DFT results

Formula; Space group; Functional; Lowest optical phonon at the zone centre (negative if imaginary) [cm⁻¹]
MoNi; Pmma; MACE-MPA-0 (machine-learned potential); 51.20
ordered GaTe0.5S0.5; P63mc; PBEsol+D3(BJ); 24.52
CdGe2Cl6; C2/m; rVV10; -28.05
HfS2; Pca21; DFT (PBEsol); 68.05